Task: estimate the revTPSS result for TiRhCuGa (No. 216) (using the TiRhCuSn cell parameters).
Answer: net spin moment 0.00 μB per atom

Q: What does HSE06 hybrid DFT give for Al4GaN5 (Immm)?
A: The computed E_gap is 4.56 eV.

Q: What does PET-OMat-S (machine-learned potential) give for MgHgSeTe (No. 156)?
A: The V/N is 32.2 Å^3/atom.

Q: What does DFT-LDA give for alpha′-Ag3In (No. 221) (shear strain of +3.6% between the [110] and [001] directions) (remark: doubtful)?
A: The total energy per atom referenced to zero strain is 1.434 meV/atom.

Q: What does DFT (PBEsol) give for Zr2TiCu (P4/mmm) (+2% biaxial strain in the (100) plane) (remark: without LO-TO splitting)?
A: The highest Γ-point phonon frequency is 225 cm^-1.

Q: What does optB88-vdW give for MgZnGeS4 (I-4) (+2.4% uniaxial strain along [110])?
A: The V/N is 22.2 Å^3/atom.

Q: What does optB86b-vdW give for In2SSe2 (No. 109)?
A: The computed E_gap is 1.34 eV.

Q: What does PET-MAD-S 1.6 (machine-learned potential) give for FrRb2Ag3As2 (No. 166)?
A: The formation energy is -0.42 eV/atom.

Task: estimate the DD-RSH-CAM result for AgSb3O6 (No. 10).
Answer: computed E_gap 2.76 eV

Q: What does PET-OMAD-S (machine-learned potential) give for MgZr2C (R-3m)?
A: The bulk modulus K is 77 GPa.

Task: estimate the r2SCAN meta-GGA result for CdBeZn2S4 (P3m1).
Answer: computed direct gap Eg,dir 2.340 eV

Task: estimate the r2SCAN meta-GGA result for LaTiPd2 (No. 123) (using the LaScPd2 cell parameters) (remark: doubtful).
Answer: mean Fermi speed 3.222 10⁵ m/s

Task: estimate the HSE03 result for Hf4Se4Te3S (P3m1).
Answer: computed E_gap 0.34 eV

Task: estimate the DD-r²SCANH result for PH4Br (phosphonium bromide) (No. 129) (shear strain of +1.5% between the [100] and [001] directions).
Answer: computed direct gap Eg,dir 6.665 eV

Q: What does r2SCAN meta-GGA give for HfRh2Zn (No. 225)?
A: The density of states within about 0.2 eV of the Fermi energy is 0.184 states/eV per atom and the mean Fermi speed is 4.872 10⁵ m/s.

Q: What does DFT-LDA give for K3In2Cl5 (I4/mmm)?
A: The computed E_gap is 1.88 eV.

Q: What does HSE06 hybrid DFT give for HgZnSn2Bi4 (No. 82)?
A: The formation energy is 0.06 eV/atom.

Task: estimate the OFR2 result for GaBP2 (No. 160).
Answer: harmonic average of the effective mass of holes over crystal directions 0.266 m0

Q: What does DFT (PBEsol) give for HfTi3Sn2C6 (P3m1)?
A: The V/N is 14.3 Å^3/atom.

Q: What does DFT-LDA give for CsKPdC2 (No. 156)?
A: The formation energy is 0.07 eV/atom.

Task: estimate the rev-vdW-DF2 result for La2Y2PSbBi2 (No. 10).
Answer: V/N 31.4 Å^3/atom

Task: estimate the r2SCAN meta-GGA result for AgCd2GaTe4 (No. 121) ((001) biaxial strain, ε = -0.5%).
Answer: total energy per atom referenced to zero strain 0.222 meV/atom and avg. in-plane stress (+ = tension) -0.219 GPa

Task: estimate the DFT-LDA result for RbKAlF5 (No. 47) (shear strain of +1.5% between the [010] and [100] directions).
Answer: total energy per atom referenced to zero strain 0.219 meV/atom and shearing stress 0.286 GPa

Q: What does r2SCAN meta-GGA give for Ga3AlAs3N (No. 160)?
A: The V/N is 19.7 Å^3/atom.